DFT results

We ran DFT (PBE) on a neutral Pd vacancy in BiPd (P63/mmc) (32-atom cell, Pd-rich) (remark: doubtful) and found that its formation energy E_f is 0.74 eV.

We ran DFT-LDA on yttrium tetraboride(100) surface (P4/mbm, No. 127) (7.0 Å thick film) and found that its work function φ is 3.94 eV. In the lab, YB4 (phase not stated) shows a work function of 3.45 eV (1890 K, effective work function, approximate, thermionic emission).

When the (010) surface of TiTaNbC3 (Imm2) (6.7 Å film) is calculated with rev-vdW-DF2, the density of states within about 0.2 eV of the Fermi energy is 0.285 states/eV per atom.

We ran r2SCAN meta-GGA on the (010) surface of In3PAsSb (Imm2) (8.9 Å film) and found that its CBM depth below vacuum is 4.00 eV.

We ran PET-OMat-S (machine-learned potential) on AlGa3Sb4 (P-43m) and found that its polycrystalline shear wave velocity is 2.456 km/s and its θ_D^el is 260.6 K.

We ran PBE+D3(BJ) on the (11-20) face of cadmium mercury telluride CdHgTe2 (P3m1, No. 156) (6.9 Å thick film) and found that its CBM depth below vacuum is 3.40 eV.

When wolframite indium orthotantalate(010) surface (5.8 Å thick film) is calculated with PW91, the IP is 7.18 eV.

When the (11-20) face of yttrium indium nitride Y3In2N5 (R-3m, No. 166) (3.4 Å thick film) is calculated with r2SCAN meta-GGA, the surface formation energy is 1.65 J m-2.

When Mo2STe3 (Cm, No. 8) is calculated with rev-vdW-DF2, the enthalpy of formation is -0.42 eV per atom.

We ran r2SCAN meta-GGA on the (0001) surface of LiHg3 (P63/mmc) (4.8 Å film) and found that its work function φ is 3.74 eV.

We ran DFT (PBEsol) on tantalum monoarsenide(11-20) surface (P-6m2, No. 187) (8.4 Å thick film) and found that its work function φ is 4.36 eV.

When AsCaFe2P(100) surface (I4mm, No. 107) (5.9 Å thick film) is calculated with PET-OMat-S (machine-learned potential), the surface formation energy is 1.44 J m-2.